DFT results

When the reaction O-H* + O-V(NMe2)3* → (O)2V(NMe2)2* + HNMe2 (later ligand exchange; following O-H* + V(NMe2)4 → O-V(NMe2)3* + HNMe2; the grafted V is bonded to one O of the surface) on amorphous SiO2 with 4.1 OH per nm² (1.45 nm² cell) is calculated with transition-state theory on rev-vdW-DF2//r2SCAN+rVV10 (remark: r2SCAN+rVV10 missed its lab check on barriers; a higher saddle may lie on the way; one patch of a glass that a learned potential made; the products lie above the transition state), the log10[k(100 °C)/s⁻¹] is 6.4, the log10[k(200 °C)/s⁻¹] is 7.6, the log10[k(300 °C)/s⁻¹] is 8.5 and the log10[k(400 °C)/s⁻¹] is 9.0.